crystal  system  theory  remark  mean F-Ge ICOHP (added F bonded to 1 Ge) [eV]  mean F-Ge bond order ICOBI (added F bonded to 1 Ge)
Ge(100)-(2×1):H (one H on each dimer atom) with 3.1 H per nm² replaced by F  surface unit cell of 1.28 nm²  r2SCAN+rVV10  from a provisional projection  -6.80  0.67